| Crystal | Case | Functional | Remark | Result |
|---|---|---|---|---|
| amorphous oxide with a metal composition of In:Ga:Zn = 3:1:1 | O atom (neighbours Ga at 1.80 Å (which has 4 O), Zn at 1.94 Å (4 O), In at 2.12 Å (5 O); 2.45 Å from the defect) at interstitial H (charge -1; as H on metal; nearest metals Ga at 1.6 Å, Ga at 2.1 Å, Ga at 3.1 Å, In at 3.2 Å and In at 3.2 Å) | r2SCAN ΔSCF | not checked against measurements; a learned potential made the glass; usually not the lowest form at this charge; without the cell's charged background, about 0.2 eV higher per unit of positive charge | O 1s XPS binding energy shift vs. the mean over O atoms in the defect-free film -0.44 eV |
| Si-terminated bare CoSi2(111) surface (outermost trilayer Si-Co-Si) | surface Co atom (bonded to 7 Si, and to C of the adsorbate; 0.5 Å below the adsorbate-free surface's top heavy atom) beside reacted hexafluorobutadiene (split into C4F5 (on Co and Si) and F (on Si)), coverage 0.91 × 10¹⁴ cm⁻² | RPBE ΔSCF on r2SCAN+rVV10 geometries | its lab check passed, but had no case like this; its calibration, in a metal, may not carry over; other products may be lower | Co 2p3/2 binding energy (referenced to the Fermi level, calibrated to one measured line) 778.69 eV |
| subsurface interstitial O under the Al-terminated Al3Ti(110) surface | the most weakly bound atom of an adsorbed layer of 5.7 O atoms/nm² (4 per cell), with the others left on the surface, most stable site 2.15 to 4.3 Å deep | r2SCAN+rVV10 on rescaled rev-vdW-DF2 geometries | the same calculation in rev-vdW-DF2 missed its lab check on pure metals; reference state: metastable, as a structure with another adatom moved lies lower | energy relative to adsorbed O 1.64 eV |
| gas-phase reaction CoI2 + H2 → CoHI + HI | - | r2SCAN-D4//PBE0-D3(BJ) | not checked against measurements; spin-orbit coupling is treated only roughly | ΔH_298K for the reaction 183.9 kJ mol⁻¹ |